DFT results

Sn8ZnSr4 [Pmm2] / r2SCAN / maximum ρλ over the transport axes: 171 ×10⁻¹⁶ Ω m²
Ga5Pd5Sr2 [Pmmm] / r2SCAN / maximum ρλ over the transport axes: 20.3 ×10⁻¹⁶ Ω m²
BiAu2Ca [Amm2] / r2SCAN / maximum ρλ over the transport axes: 16.6 ×10⁻¹⁶ Ω m²
Zn11PtY [C2/m] / r2SCAN / maximum ρλ over the transport axes: 15.8 ×10⁻¹⁶ Ω m²
PtPd2W [P4mm] / r2SCAN / maximum ρλ over the transport axes: 10.3 ×10⁻¹⁶ Ω m²
ordered Hf0.5Zr0.5Fe [P4/mmm] / r2SCAN / maximum ρλ over the transport axes: 23.0 ×10⁻¹⁶ Ω m²
Au3Ba3As2 [Cmcm] / r²SCAN+rVV10 / maximum ρλ over the transport axes: 337 ×10⁻¹⁶ Ω m²
AlBa2Ge [Amm2] / r2SCAN / maximum ρλ over the transport axes: 292 ×10⁻¹⁶ Ω m² / spin polarization of the current: 18 %
Ga3Co2Ca2 [C2/m] / r2SCAN / maximum ρλ over the transport axes: 48.4 ×10⁻¹⁶ Ω m²
Ba2Pt4Sn3As [P-4m2] / r2SCAN / maximum ρλ over the transport axes: 90.0 ×10⁻¹⁶ Ω m²
Y3N2S [P63/mmc] / r2SCAN / maximum ρλ over the transport axes: 362 ×10⁻¹⁶ Ω m²
ZnCa2Ba [I4/mmm] / r2SCAN / maximum ρλ over the transport axes: 36.1 ×10⁻¹⁶ Ω m²
SrHgSn [P63mc] / r2SCAN / maximum ρλ over the transport axes: 206 ×10⁻¹⁶ Ω m²
ZrIr6Si4 [P-6m2] / r2SCAN / maximum ρλ over the transport axes: 24.0 ×10⁻¹⁶ Ω m²
Ta14Ni [P42/mnm] / r2SCAN / maximum ρλ over the transport axes: 29.7 ×10⁻¹⁶ Ω m²
Au3Ba6Br2 [C2/m] / r2SCAN / maximum ρλ over the transport axes: 80.0 ×10⁻¹⁶ Ω m²